Computed values

Calculations on the (110) facet of fct CoPt (7.6 Å thick film) with rVV10 yield a magnetization M of 1.16 Bohr magnetons per atom. Calculations on the (110) facet of anatase IrO2 (5.5 Å thick film) with r2SCAN+D3(BJ) yield a calculated minimum direct energy gap of 0.356 eV. Calculations on an arsenic dopant on a sulfur site (site 2 of 2) in monoclinic Hf2SSeTe2 (space group Cm) (1-in-4 replacement) with PBE+D3(BJ) yield an average DOS within approximately ±0.4 eV of the Fermi level of 0.236 states/eV per atom. With LDA, we obtain for the (100) facet of tetragonal Al2NiPt (space group I4/mmm) (10.4 Å thick film) (remark: doubtful: it includes the strain energy of another functional's geometry) a γ_surf of 1.78 J/m^2. Calculations on trigonal Cd6HgMg5S6Te6 (space group P31m) with r2SCAN+D4 yield a conduction-band effective mass of 0.20 mₑ. With r2SCAN, we obtain for the (11-20) surface of InAlN2 (space group R3m) (5.0 Å film) an electron affinity χ of 4.25 eV. Calculations on the (111) surface of vacancy-ordered double perovskite Cs2WCl6 (space group Fm-3m) (18.3 Å film) with PBEsol (remark: doubtful: it includes the strain energy of another functional's geometry) yield a γ_surf of 0.08 J/m^2. With PBE+D3(BJ), we obtain for a nanosheet of monoclinic As2Te3 (space group C2/m) (2 ML) a valence band maximum below the vacuum level of 4.73 eV. Calculations on a beryllium dopant on a boron site in calcite-type BGaO3 (1-in-8 replacement) with PBEsol yield an energy of substitution of 2.60 eV. With PET-MAD-S 1.6 (machine-learned potential), we obtain for the (001) surface of MoPt2-type VPt2 (space group Immm) (4.2 Å film) a γ_surf of 2.23 J/m^2. With r2SCAN, we obtain for monoclinic NbNiO4 (space group P2/c) a shortest interatomic distance of 1.868 Å. Calculations on neutral carbon in an interstitial position in tetragonal CdPtY (space group I4mm) (cell size N_atoms = 27) with PBEsol yield a max. displacement of host atoms of 0.338 Å. With r2SCAN, we obtain for a phosphorus dopant on a germanium site in trigonal CGeSi2 (space group P3m1) (1-in-9 replacement) an a of 3.449 Å, a unit-cell edge length c of 5.864 Å, an average distance from the dopant site to its 4 nearest neighbors of 2.246 Å and a per-atom volume change ΔV/V0 of -0.637 %. Calculations on the (001) facet of monoclinic GeNiPtSi (space group P2_1) (14.1 Å thick film) with PET-OMat-S (machine-learned potential) yield a γ_surf of 0.95 J/m^2. Calculations on the (110) facet of CsCl-type AlRu (8.5 Å thick film) with PBEsol yield a workfunction of 4.77 eV. With AM05, we obtain for a neutral zirconium antisite on the tantalum site (site 2 of 2) in monoclinic HfS8Ta2Zr (space group P2/m) (cell size N_atoms = 24) an average DOS within approximately ±0.4 eV of the Fermi level of 0.301 states/eV per atom.